Relaxed structures from a DFT study of a free-standing (011) film of 8 cation layers cut from polar orthorhombic (Pca21) ZrO2; polar axis c, 1×2 cell, with 1 × (F⁻ added on the positive face and O replaced by F on the negative face) per 76 Å² cell

They can include metastable forms, forms that only their symmetry keeps from distorting, and reference structures, such as a clean host or a free molecule. Many lattices were held, and may come from another functional. Learned potentials proposed many of the starting structures, and made any amorphous part.

A film (2 F, 63 O and 32 Zr atoms), relaxed in r2SCAN+rVV10:
97
Lattice="5.2732 0 0 0 14.3499 0 0 0 29.1" pbc="T T F"
F 0.045 6.808 7.009
O 4.122 1.563 8.792
O 1.424 8.988 8.811
O 4.144 8.975 8.769
O 1.388 1.695 8.899
Zr 0.205 7.321 8.853
O 1.131 12.501 9.026
Zr 0.235 0.028 9.162
O 3.637 4.392 9.217
O 0.944 5.257 9.189
O 3.85 11.959 9.185
Zr 0.09 3.372 9.311
Zr 0.131 10.612 9.302
O 4.053 6.968 10.373
Zr 2.85 8.826 10.392
Zr 2.872 1.656 10.466
Zr 2.534 5.341 10.571
Zr 2.629 12.517 10.636
O 4.165 14.175 10.649
O 1.418 7.271 10.687
O 1.502 0.029 10.794
O 1.698 10.604 10.879
O 1.713 3.372 10.969
O 4.462 10.076 11.011
O 4.543 2.757 11.053
O 3.903 5.147 12.266
Zr 5.128 7.064 12.317
O 3.848 12.311 12.377
O 1.281 5.441 12.516
O 3.344 8.236 12.518
O 3.331 1.053 12.644
O 1.235 12.563 12.575
Zr 5.14 14.235 12.586
Zr 0.207 3.617 12.665
Zr 0.178 10.77 12.678
O 0.758 8.747 13.024
O 0.749 1.604 13.103
Zr 2.842 5.262 14.149
O 4.107 3.376 14.181
O 4.109 10.516 14.199
Zr 2.792 12.427 14.237
Zr 2.503 1.724 14.349
O 4.582 6.536 14.308
Zr 2.522 8.872 14.281
O 1.498 3.638 14.375
O 1.498 10.75 14.386
O 4.564 13.636 14.468
O 1.931 6.939 14.847
O 1.888 14.11 14.834
O 3.842 1.533 15.984
O 3.82 8.727 15.959
Zr 5.128 3.426 16.103
O 3.378 4.762 16.133
Zr 0.132 7.127 16.094
Zr 5.115 10.583 16.107
O 1.187 1.798 16.192
O 1.186 8.956 16.184
O 3.382 11.878 16.213
Zr 0.162 14.279 16.295
O 0.722 5.184 16.583
O 0.769 12.272 16.633
O 4.059 6.919 17.721
Zr 2.783 1.645 17.794
Zr 2.737 8.807 17.795
Zr 2.446 5.26 17.853
Zr 2.487 12.427 17.935
O 4.21 14.096 17.924
O 1.624 14.281 17.892
O 4.488 3.033 17.998
O 1.396 7.154 18.023
O 4.475 10.109 18.053
O 1.846 3.378 18.321
O 1.853 10.458 18.494
O 3.733 5.164 19.55
Zr 5.073 6.923 19.54
O 3.457 1.356 19.748
O 3.666 12.34 19.717
O 1.12 5.315 19.833
O 3.356 8.244 19.773
O 0.978 12.453 19.755
Zr 5.256 3.474 19.932
O 0.796 1.568 19.984
Zr 5.171 10.614 19.972
Zr 4.978 14.157 20.091
O 0.649 8.644 20.254
Zr 2.352 1.555 21.336
Zr 2.652 5.108 21.313
Zr 2.399 12.379 21.304
Zr 2.339 8.834 21.379
O 3.748 10.434 21.441
O 3.902 3.359 21.456
F 4.597 6.282 21.531
O 1.423 3.442 21.6
O 1.255 10.704 21.662
O 1.25 14.109 21.657
O 3.749 14.066 21.695
O 2.197 6.964 22.091

A film (2 F, 63 O and 32 Zr atoms), relaxed in r2SCAN+rVV10:
97
Lattice="5.2732 0 0 0 14.3499 0 0 0 30.5" pbc="T T F"
F 0.118 6.941 7.013
O 1.562 9.083 8.776
O 4.237 1.514 8.898
Zr 0.326 7.386 8.867
O 4.313 9.094 8.855
O 1.543 12.466 8.919
O 1.472 1.687 8.975
O 4.306 12.466 8.967
O 3.739 4.457 9.146
O 1.014 5.301 9.171
Zr 0.354 10.773 9.232
Zr 0.187 3.35 9.333
Zr 0.36 14.272 9.251
O 4.163 7.049 10.381
Zr 2.939 8.934 10.376
Zr 2.955 1.636 10.514
Zr 2.629 5.333 10.491
Zr 2.968 12.503 10.498
O 1.552 7.333 10.655
O 4.321 10.659 10.827
O 1.791 14.238 10.753
O 4.413 14.217 10.846
O 1.775 3.416 10.942
O 1.695 10.694 10.853
O 4.558 2.889 11.06
O 3.913 5.228 12.271
Zr 5.204 7.101 12.275
O 3.484 8.556 12.422
O 1.283 5.487 12.498
O 3.67 12.474 12.54
O 3.356 1.226 12.71
Zr 0.229 3.661 12.683
Zr 0.056 10.818 12.663
O 1.019 12.58 12.748
O 0.804 8.857 12.865
Zr 5.112 14.297 12.866
O 0.789 1.697 13.046
Zr 2.838 5.318 14.106
O 4.527 6.718 14.229
Zr 2.516 8.953 14.21
O 4.059 10.624 14.23
O 4.177 3.473 14.265
Zr 2.606 12.506 14.297
Zr 2.487 1.762 14.421
O 1.577 3.672 14.37
O 1.432 10.754 14.416
O 1.88 7.035 14.687
O 4.213 13.941 14.665
O 1.562 14.228 14.728
O 3.762 8.8 15.912
Zr 0.111 7.161 16.011
O 3.404 5.003 16.101
Zr 5.073 10.63 16.1
O 3.661 1.731 16.222
Zr 5.036 3.541 16.219
O 1.128 8.968 16.169
O 3.297 11.945 16.245
O 1.032 1.901 16.308
Zr 0.036 0.073 16.4
O 0.776 5.268 16.521
O 0.659 12.381 16.584
O 4.064 7.025 17.653
Zr 2.701 8.847 17.735
Zr 2.488 5.274 17.869
Zr 2.362 12.409 17.944
O 1.626 14.316 17.866
O 1.418 7.171 18.044
O 4.407 10.158 18.015
Zr 2.635 1.756 18.089
O 4.189 3.494 18.111
O 4.174 14.306 18.094
O 1.606 3.518 18.396
O 1.721 10.463 18.425
Zr 5.05 7.017 19.422
O 3.457 5.646 19.702
O 3.415 8.485 19.749
O 3.591 12.293 19.657
O 0.893 12.446 19.727
O 0.911 1.507 19.882
O 3.611 1.719 20.005
Zr 5.218 3.396 20.041
Zr 5.081 10.582 19.967
O 0.829 5.419 20.08
Zr 4.952 14.187 20.076
O 0.645 8.611 20.339
Zr 2.343 12.353 21.278
Zr 2.503 5.14 21.417
Zr 2.38 8.908 21.392
O 1.468 3.349 21.525
O 3.713 10.528 21.518
Zr 2.296 1.397 21.619
O 4.069 3.965 21.593
O 1.198 10.692 21.624
O 3.659 14.004 21.6
O 1.14 14.033 21.687
O 2.538 7.066 22.171
F 2.641 1.682 23.487
